Simulation summary

At the r²SCAN+rVV10 level, a surface Zn atom (bonded to 2 F and O, and to S of the adsorbate; 0.2 Å below the adsorbate-free surface's top heavy atom) beside intact adsorbed EtSH on wurtzite ZnO(10-10) bearing 11.9 F per nm² after fluorination (θ = 0.75 nm⁻²) (remark: the surface is metastable, as it has a lower form; a bond of the surface opens) shows a shortest Zn–F bond length of 1.91 angstrom, a d_max(Zn–F) of 1.97 angstrom, a r(Zn-O) of 1.93 angstrom and a d(Zn–S_ads) of 2.33 angstrom.